Simulation summary

Ti4SiN2 (Cmcm)
functional: r2SCAN
interband ε2 (3 eV): 14
interband ε2 (5 eV): 8.4

CoCu7SrBa7O24 (#160)
functional: r2SCAN
states at the Fermi level: 0.62 per eV per atom

Al2InZr (#123)
functional: r2SCAN
states at the Fermi level per eV per atom of its element (Zr 4d): 0.97
states at the Fermi level per eV per atom of its element (In 5s): 0.056
states at the Fermi level per eV per atom of its element (In 5p): 0.27
states at the Fermi level per eV per atom of its element (Al 3p): 0.20

ZrSnTe (I4/mmm)
functional: r2SCAN
volume: 24.6 Å³ per atom

Ag10Pd2Ba (#69)
functional: r2SCAN
electrons per atom (filled shells, Ba 5p): 6.0
band centre from the Fermi level (filled shells, Ba 5p): -13.75 eV
electrons per atom (filled shells, Pd 4d): 9.5
band centre from the Fermi level (filled shells, Pd 4d): -2.33 eV
electrons per atom (filled shells, Ag 4d): 9.9
band centre from the Fermi level (filled shells, Ag 4d): -4.71 eV

CrCa2H6 (#225)
functional: r2SCAN
mean Bader basin volume (Ca): 13.3 Å³
mean Bader basin volume (Cr): 11.2 Å³
mean Bader basin volume (H): 9.2 Å³

Sn2Ni4LaCa (#187)
functional: r2SCAN
electrons per atom (filled shells, La 5d): 2.1
band centre from the Fermi level (filled shells, La 5d): -2.45 eV
electrons per atom (filled shells, La 4f): 0.2
band centre from the Fermi level (filled shells, La 4f): -1.67 eV
electrons per atom (filled shells, Ni 3d): 9.0
band centre from the Fermi level (filled shells, Ni 3d): -1.74 eV

GaCoMg2Sr (#123)
functional: r2SCAN
resistivity times mean free path along worst axis: 66.4 ×10⁻¹⁶ Ω m²

Mg2CuGe2 (C2/m)
functional: r2SCAN
elastic constant (C44): 18.9 GPa
elastic constant (C55): 57.2 GPa
elastic constant (C66): 28.0 GPa
elastic constant (C15): 18.9 GPa
elastic constant (C25): 10.8 GPa
elastic constant (C35): -11.7 GPa

MnPb2NaCl8 (#10)
functional: r2SCAN+U+rVV10
mean Bader basin volume (Na): 9.5 Å³
mean Bader basin volume (Pb): 23.0 Å³
mean Bader basin volume (Mn): 10.3 Å³
mean Bader basin volume (Cl): 32.1 Å³

AgGe2AsSe6 (C2/c)
functional: r2SCAN+rVV10
volume: 25.1 Å³ per atom

AlCo2Ge (#123)
functional: r2SCAN
volume: 11.6 Å³ per atom